Calculated properties

MgV2O4(OH)4 [C2], (100) surface; r2SCAN+rVV10; γ_surf 0.31 J/m^2
(101) AgZn2AlTe4 surface [#121]; DFT (r2SCAN); γ_surf 0.37 J/m^2
(101) ScInSiO5 surface [#62]; DFT (r2SCAN); γ_surf 0.79 J/m^2
(110) Ba2AuO3 surface [#71]; r2SCAN+rVV10; γ_surf 0.55 J/m^2
(13-4) HfMo7N12 surface [#8]; DFT (PBEsol); γ_surf 1.94 J/m^2
AgIn5Hf2(BO3)8 [R-3], (0001) surface; DFT (r2SCAN) (remark: may be polar); γ_surf 1.09 J/m^2
Ta7Ru16Al9 [Fm-3m], (111) surface; DFT (r2SCAN); γ_surf 3.31 J/m^2
(100) Cu11Au7Si2 surface [#1]; DFT (r2SCAN); γ_surf 1.29 J/m^2